Simulation summary

bare Si(100) in the p(2×2) buckled-dimer reconstruction, surface Si atom (bonded to 3 Si, and to Br of the adsorbate; 0.3 Å below the adsorbate-free surface's top heavy atom; one of 2 alike) beside reacted Br2 (split into 2 × Br (on Si)), areal coverage of 0.85 per square nanometer | PBEsol ΔSCF on r2SCAN+rVV10 geometries (remark: its lab check passed, but had no case like this; other products may be lower) | Si 2p3/2 core ionization energy (relative to the vacuum level of the surface with no adsorbate, calibrated using one experimental peak): 104.98 eV | binding energy offset of the silicon 2p3/2 photoemission peak from the substrate's own peak: 0.64 eV